polar orthorhombic (Pca21) HfO2 with Er on 6.25% of the cation sites and compensating vacancies on 1.56% of the O sites, stress-free, one quasi-random Hf30Er2O63 cell, lowest unconstrained path found for polarization reversal in 32 formula units by HSE06 on r²SCAN+rVV10 geometries (remark: not checked against measurements) → switching barrier E_b 61.4 meV per formula unit
AlN(0001) with θ(NH2) = 0.75 and θ(NH3) = 0.25 per top-layer Al atom, reaction N-H* + Hf(NO3)4 → N-Hf(NO3)3* + HNO3, A = 1.00 nm² per cell by optB88-vdW//r²SCAN+rVV10 (remark: not checked against measurements; the polar slab has an unscreened field) → reaction energy from the separated reactants to the separated products -0.34 eV
adsorbed Ti cluster of size n = 4 on Ta(110), lowest-energy structure lying parallel to the surface by r²SCAN+rVV10 → shortest Ti-Ti distance in the cluster 2.87 angstrom, nearest-neighbor distance to a surface Ta atom 2.58 angstrom, Q_Bader of the cluster 1.85 e, cluster-projected net spin moment, Hirshfeld scheme 0.0 Bohr magnetons, E_adh (vs. isolated cluster at its as-adsorbed geometry, positive if bound) 14.73 eV
a-HfO2/a-SiO2 interface with a nearby oxygen vacancy, 5.4 Å into the amorphous SiO2 from interface 1, total charge 0, reaction: Si-Si + H2 → Si-H + H-Si by r²SCAN + transition-state theory with a kT/h prefactor (remark: one path at one site in one model; the products have a lower arrangement; not checked against measurements) → log10(k_rev/s⁻¹) with zero-point energy correction at 125 °C -7.8, log10(k_rev/s⁻¹) with zero-point energy correction at 400 °C 0.9
Si–Si scission by aqueous N(CH3)4⁺/OH⁻ in Si(SiH3)2(OH)-SiH3 (Si cluster model), associative reaction path, 1 M etchant as a preformed complex, 3 added explicit waters by ωB97M-V/SMD//B3LYP-D4 (remark: this method missed its lab check; the change with temperature is unreliable) → ΔG‡ at 80 °C (maximum rise in G from the reactants or any prior minimum) 52.0 kJ mol⁻¹, log10(k_Eyring/s⁻¹) per bond at 80 °C with 1 mol/L pre-associated etchant 5.2
p-OSG (SiCOH) with 2 CH3 per 3 Si (cell composition Si27C18O45H54), one CH4 molecule, saddle-point configuration at the limiting constriction of one cell, centered 2.79 Å from the nearest atom of the unperturbed glass matrix, minimum contact distance 2.40 Å (H to H) by r²SCAN+rVV10 (remark: the glass is a bond-switching model; what the saddle joins is unconfirmed; one of the path's saddles is unconfirmed, so the barrier may be too low; a lower path may be missing; the top is approximate, as no saddle converged) → harmonic vibrational frequency of the guest's 7th highest mode with the glass atoms frozen 1320 cm^-1, harmonic vibrational frequency of the guest's 8th highest mode with the glass atoms frozen 1310 cm^-1, harmonic vibrational frequency of the guest's 9th highest mode with the glass atoms frozen 1300 cm^-1, harmonic vibrational frequency of the guest's 10th highest mode with the glass atoms frozen 250 cm^-1, harmonic vibrational frequency of the guest's 11th highest mode with the glass atoms frozen 180 cm^-1, harmonic vibrational frequency of the guest's 12th highest mode with the glass atoms frozen 160 cm^-1
dissociative electron ionisation of an isolated IrOCl3 molecule into IrOCl2⁺, atomic chlorine and 2 outgoing electrons by B2GP-PLYP-D3(BJ)//ωB97X-D3(BJ) (remark: not checked against measurements) → thermochemical threshold at 0 K 11.60 eV
bare NiSi (010) substrate (Pnma axes, b < a, c), F atom (bonded to W, and to Ni of the surface) of intact adsorbed WF6, θ = 0.89 nm⁻² by RPBE ΔSCF on r²SCAN+rVV10 geometries (remark: not checked against measurements; the thin slab distorts; the surface is metastable, as it has a lower form; partly dissociated, with a bond stretched by over 18%; at best metastable, as a reacted form is lower) → F 1s binding energy plus the adsorbate-free surface's work function minus the 1s binding energy of F bonded to W in gaseous WF6 -3.96 eV
reaction MoH2(cyclo[CCHCHCHCH])(Cp)* → MoH2(Cp)* + cyclo[CCHCHCHCH]* on Si-terminated Mo3Si(110) by r²SCAN+rVV10//rev-vdW-DF2 (remark: this method puts whole depositions too far uphill) → ΔE_r (each adsorbed species calculated separately) -0.05 eV
alpha-titanium in #194, substitutional antimony by RPBE (remark: the same calculation in PBEsol missed its lab check) → defect relaxation volume 2.8 Å³, slope of the defect formation energy versus biaxial strain in the (001) plane (tensile positive) 0 meV/%, strain derivative of the defect formation energy under uniaxial tension along [100] 0 meV/%
amorphous 4:1:1 indium-gallium-zinc oxide, O atom (bonded to 4 In; 2.92 Å from the defect) at an O vacancy holding one H (charge -1; as H on metal; the missing O was bonded to 3 In and 1 Zn; nearest metals Ga at 1.7 Å, In at 1.7 Å, In at 2.5 Å, In at 2.9 Å and Zn at 3.2 Å) by HSE06 on r²SCAN geometries (remark: such values missed their lab check; a learned potential made the glass; metals trap two of the electrons, and in HSE06 such forms are almost never as stable as charge +1) → ¹⁷O NMR quadrupolar coupling parameter C_Q 1.95 MHz
gas-phase dissociation TiCl3(SMe) → TiCl3 + SMe by PBE0-D3(BJ)//ωB97X-D3(BJ) (remark: not checked against measurements) → bond cleavage energy at 0 K 2.62 eV
indium monophosphide in #216, isotropic in-plane tensile strain, (100) orientation, out-of-plane lattice spacing optimized by r2SCAN meta-GGA → mean in-plane true stress σ_∥ (biaxial ε = 23%) 11.1 GPa, mean in-plane true stress σ_∥ (biaxial ε = 24%) 1.67 GPa
the reaction CH2CH* → CH2* + CH* on Si-terminated MnP-type RhSi(011) (axes b < a < c) by r²SCAN+rVV10//rev-vdW-DF2 (remark: not checked against measurements) → ΔE_r (each adsorbed species calculated separately) 0.85 eV
gas-phase reaction TiCl3(OAc) → TiCl3 + OAc by ωB97M-V//PBE0-D3(BJ) (remark: not checked against measurements) → BDE at 298 K 376.6 kJ mol⁻¹, reaction Gibbs energy, Δ_rG, at T = 298 K and p = 1 bar 323 kJ mol⁻¹, reaction Gibbs energy, Δ_rG, at T = 500 K and p = 1 bar 285 kJ mol⁻¹, reaction Gibbs energy, Δ_rG, at T = 700 K and p = 1 bar 248 kJ mol⁻¹
tetragonal pentamolybdenum trisilicide in #140 by r²SCAN+SOC (remark: not checked against measurements) → total Fermi surface area, summed over both spins 18.9 Å⁻², ⟨v_F⟩ 3.77 ×10⁵ m/s, electronic density of states at the Fermi energy, N(E_F) 0.488 states/(eV atom)